DFT results

formula  space group  system  functional  result
CaMg₃O₄  Cmmm  neutral oxygen monovacancy, oxygen-rich environment  DFT-r2SCAN  formation energy 7.1 eV
CsCl-type CaPd  -  -  DFT-r2SCAN  E_form -0.7 eV per atom
LiTi2N3  Immm  neutral N vacancy  DFT-r2SCAN  change in total cell magnetization due to one vacancy 0.00 Bohr magnetons
Zr₅CuBi₃  P6₃/mcm  -  r²SCAN+rVV10  elongation of the equilibrium morphology 1.16; equilibrium morphology flatness 1; fractional area of the dominant set of symmetry-equivalent faces on the Wulff polyhedron 55 %; weighted surface energy γ̄ (Wulff shape) 1.38 J m⁻²; E_f of a 5 nm nanoparticle -0.272 eV per atom; degree of sphericity of the equilibrium crystal habit 0.93
monoclinic RbTaO₃  -  -  DFT-r2SCAN  clamped-ion permittivity ε∞ computed with the r2SCAN functional 3.47
Sc₃V₂Si₃  P6₃/mcm  compare: elements  DFT (LDA)  DFT-LDA atomic volume 15.44 Å³ per atom; LDA-calculated formation enthalpy ΔHf at 0 K -0.742 eV per atom; maximum local magnetic moment (LDA) 0.00 Bohr magnetons
Ag8Cd4CoSn3Se12S4  Cm  -  r²SCAN+rVV10  E_form -0.3 eV per atom
Sc₃CoC₄  Immm  -  DFT-r2SCAN  shear elastic modulus 132 GPa; elastic modulus 318 GPa
Zr₂Te₃  R3̄  (112̄0) facet  r²SCAN+rVV10  surface formation energy 0.8 J m⁻²
V2O2(OH)3  Cm  -  r²SCAN+U+rVV10  exfoliation energy 77.2 meV/Å^2
Sr₂P₂S₆  P2₁/c  -  DFT-r2SCAN  cell volume per atom 24 Å³ per atom
MnCo5Al2  I4/mmm  double counting: fixed, kelvin: 600  r²SCAN+DMFT at 600 K with a fixed double counting  magnetic-ion share of the DMFT DOS at the gap edge where that share is smaller (0 if gapless or if a wide band sets the gap) 0.00 %
Mg₃ZnS₄  I4̄2m  -  r²SCAN, averaged at 300 K, over all directions  average hole effective mass 1.38 m_e
Zr₃AlC₂ MAX phase  P6₃/mmc  -  DFT-PBEsol  cell volume per atom 16 Å³ per atom
HfZr  P6̄m2  -  DFT-r2SCAN  ρ 9.79 g/cc; formation energy with respect to competing phases 32 meV atom⁻¹; E_coh 6.04 eV per atom; total DOS at the Fermi energy 0.68 per eV per atom
SmMnSi  P4/nmm  (001) facet  DFT-r2SCAN  r2SCAN molecular adsorption energy of NH₃ -0.82 eV